DFT results

formula & symmetry & functional & result & measured \\
\hline
irarsite (IrAsS) & P2$_{1}$3 & DFT (r2SCAN) & theoretical density 10.13 g/cc; energy relative to competing phases 6 meV per atom; crystal binding energy relative to isolated atoms 5.01 eV atom⁻¹ & IrAsS (pyrite-type derivative): density = 10.23 g/cm³ (298 K, X-ray density) \\
Gd4Te7 & P-4m2 & DFT (r2SCAN) & theoretical density 7.39 g/cc; energy relative to competing phases 42 meV per atom; crystal binding energy relative to isolated atoms 4.38 eV atom⁻¹; DOS(E$_{F}$) 0.10 per eV per atom & - \\
Cu2SnSe2S & Cc & DFT (r2SCAN) & theoretical density 5.45 g/cc; energy relative to competing phases 32 meV per atom; crystal binding energy relative to isolated atoms 3.52 eV atom⁻¹; DOS(E$_{F}$) 0.01 per eV per atom & - \\
PbMg$_{2}$Cl$_{6}$ & P$\bar{3}$1m & DFT (r2SCAN) & theoretical density 3.42 g/cc; energy relative to competing phases 15 meV per atom; crystal binding energy relative to isolated atoms 3.45 eV atom⁻¹ & - \\
Mn$_{11}$Ge$_{8}$ & Pnma & DFT (r2SCAN) & theoretical density 7.35 g/cc; energy relative to competing phases 27 meV per atom; crystal binding energy relative to isolated atoms 3.66 eV atom⁻¹; DOS(E$_{F}$) 0.45 per eV per atom & density = 7.39 g/cm³ (orthorhombic, X-ray) \\
In$_{2}$SiTe & I$\bar{4}$2d & r2SCAN+rVV10 & theoretical density 5.08 g/cc; energy relative to competing phases 81 meV per atom; crystal binding energy relative to isolated atoms 3.29 eV atom⁻¹ & - \\
Sc$_{2}$GeTe$_{4}$ & R$\bar{3}$m & r2SCAN+rVV10 & theoretical density 5.49 g/cc; energy relative to competing phases 76 meV per atom; crystal binding energy relative to isolated atoms 4.19 eV atom⁻¹ & - \\
Ho$_{2}$Ta$_{2}$C$_{3}$ & C2/m & DFT (r2SCAN) & theoretical density 11.29 g/cc; energy relative to competing phases -9 meV per atom; DOS(E$_{F}$) 0.42 per eV per atom & - \\
Sc$_{4}$IrAl$_{3}$ & Pmmm & DFT (r2SCAN) & theoretical density 5.10 g/cc; energy relative to competing phases 41 meV per atom; crystal binding energy relative to isolated atoms 4.90 eV atom⁻¹; DOS(E$_{F}$) 0.28 per eV per atom & - \\
chalcopyrite copper gallium telluride & I$\bar{4}$2d & DFT (r2SCAN) & theoretical density 5.91 g/cc; energy relative to competing phases -36 meV per atom; crystal binding energy relative to isolated atoms 3.16 eV atom⁻¹ & density = 5.99 g/cm³ (chalcopyrite), cohesive energy = 3.239 eV per atom (heat of atomization) \\
Sr$_{2}$Bi$_{2}$S$_{5}$ & P$\bar{3}$m1 & rev-vdW-DF2 & theoretical density 5.22 g/cc; energy relative to competing phases 46 meV per atom & - \\
Ba$_{2}$Sn$_{2}$Bi & Immm & DFT (r2SCAN) & theoretical density 6.39 g/cc; energy relative to competing phases 133 meV per atom; crystal binding energy relative to isolated atoms 3.30 eV atom⁻¹; DOS(E$_{F}$) 0.65 per eV per atom & - \\
Cu3SbSe4 & I-42m & DFT (r2SCAN) & theoretical density 5.76 g/cc; energy relative to competing phases -6 meV per atom; crystal binding energy relative to isolated atoms 3.28 eV atom⁻¹; DOS(E$_{F}$) 0.24 per eV per atom & density = 6 g/cm³ (298 K, pycnometric) \\
Ti8ON7 & Fm-3m & DFT (r2SCAN) & theoretical density 5.41 g/cc; energy relative to competing phases 2 meV per atom; crystal binding energy relative to isolated atoms 6.66 eV atom⁻¹; DOS(E$_{F}$) 0.39 per eV per atom & - \\
CaZn$_{2}$ & P6$_{3}$/mmc & DFT (PBEsol) & theoretical density 4.98 g/cc; energy relative to competing phases 8 meV per atom; DOS(E$_{F}$) 0.47 per eV per atom & - \\
BaV$_{3}$O$_{8}$ & P2$_{1}$/m & r2SCAN+U+rVV10 & theoretical density 4.38 g/cc; energy relative to competing phases -24 meV per atom & - \\